Compound & Symmetry & Case & Functional & Remark & E$_{form}$ [eV] \\
\hline
L10 NiFe & - & neutral v$_\text{Fe}$ defect, under -4.5% of biaxial strain in the (001) plane, 32-atom cell, Fe-rich & PBEsol & - & 1.63 \\
Ge$_{2}$Si$_{5}$C & #25 & neutral v$_\text{Si}$ defect (site 2 of 3), 32-atom cell, from the pure elements & PBE+D3(BJ) & doubtful: it includes the strain energy of another functional's geometry & 1.96 \\
NbTiS$_{4}$ & #187 & neutral v$_\text{Ti}$ defect, 24-atom cell, from the pure elements & r2SCAN+D3(BJ) & doubtful: the cells may differ in a second way, such as a distortion that only some of them made, so their differences needn't come from the stated change & 6.29 \\
RbLuOS & #160 & neutral v$_\text{Lu}$ defect, 28-atom cell, from the pure elements & r2SCAN+rVV10 & doubtful: it includes the strain energy of another functional's geometry & 8.95 \\
ordered Sn$_{0.25}$Ge$_{0.625}$Si$_{0.125}$ & #156 & neutral Ge$_\text{Si}$ defect, 32-atom cell, from the pure elements & SevenNet-0 (machine-learned potential) & - & -0.15 \\
Bi$_{2}$Sb$_{4}$Te$_{9}$ & #1 & neutral v$_\text{Te}$ defect (site 1 of 9), 30-atom cell, from the pure elements & PET-MAD-S 1.6+D3(BJ) (machine-learned potential) & - & 1.66 \\
ordered Na$_{0.5}$Li$_{0.5}$NbO$_{3}$ & #146 & neutral Na$_\text{Nb}$ defect (site 2 of 2), 40-atom cell, from the pure elements & PBEsol & doubtful: it includes the strain energy of another functional's geometry & 12.70 \\
cadmium selenide (CdSe) & #36 & neutral Cd$_\text{i}$ defect, under -0.8% of biaxial strain in the (11-20) plane, 32-atom cell, Cd-rich & PBEsol & - & 1.72 \\
ThCu$_{2}$Si$_{2}$ & #139 & neutral Cu$_\text{i}$ defect, 25-atom cell, from the pure elements & r²SCAN & - & 3.32 \\
CuPt-ordered InP$_{0.5}$As$_{0.5}$ & - & neutral As$_\text{P}$ defect, 28-atom cell, from the pure elements & r²SCAN & - & -0.06 \\
barium manganese arsenide (BaMn$_{2}$As$_{2}$) & #139 & neutral v$_\text{Ba}$ defect, 25-atom cell, from the pure elements & PBE & doubtful: it includes the strain energy of another functional's geometry & 2.74 \\
Sc4AlN5 & C2/m & neutral N vacancy (next to 1 Al and 5 Sc), 30-atom cell, from the pure elements & PBE & - & 3.16 \\
ordered Mg$_{0.5}$Zn$_{0.5}$O & #156 & neutral Mg$_\text{Zn}$ defect, 36-atom cell, from the pure elements & PBE & - & -2.44 \\
β-Sn3N4 & P63/m & neutral N interstitial, 28-atom cell, Sn-rich & r²SCAN & doubtful: it includes the strain energy of another functional's geometry & 1.28 \\
lead tetrafluoride (PbF$_{4}$) & #139 & neutral v$_\text{Pb}$ defect, 25-atom cell, Pb-rich & r2SCAN+rVV10 & doubtful: it includes the strain energy of another functional's geometry & 13.00 \\
SiGe & P3m1 & neutral Si vacancy, 36-atom cell, Si-rich & LDA & doubtful & 2.32 \\
SnGe2SeTe2 & P3m1 & neutral Te-on-Ge antisite (next to 6 Te), 24-atom cell, from the pure elements & PW91 & doubtful: it includes the strain energy of another functional's geometry & 1.48 \\
YGe2NbO8 & I-4 & neutral Nb interstitial, 24-atom cell, from the pure elements & vdW-DF-cx & doubtful: it includes the strain energy of another functional's geometry & 3.51 \\
ordered Cd$_{0.5}$Zn$_{0.5}$O & #115 & neutral v$_\text{Cd}$ defect, under -2.4% of biaxial strain in the (001) plane (on the ordered crystal's own axes), 32-atom cell, from the pure elements & PBEsol & - & 4.29 \\
cadmium metastannate (CdSnO$_{3}$) & #155 & neutral v$_\text{Sn}$ defect, 30-atom cell, from the pure elements & rVV10 & doubtful: it includes the strain energy of another functional's geometry & 10.18 \\
SnSiO4 & I41/amd & neutral Sn vacancy, 36-atom cell, from the pure elements & PBE & - & 11.62 \\
enargite-type copper thiophosphate & - & neutral H$_\text{i}$ defect, 32-atom cell, from the pure elements & PBEsol & - & 1.37 \\
copper indium diselenide (CuInSe$_{2}$) & #115 & neutral O$_\text{i}$ defect, 32-atom cell, from the pure elements & MACE-MPA-0 (machine-learned potential) & - & -0.35 \\
ordered Ge$_{2.5}$Si$_{0.5}$N$_{4}$ & #216 & neutral Si$_\text{Ge}$ defect (4-fold site), 28-atom cell, from the pure elements & PBE & - & -1.85 \\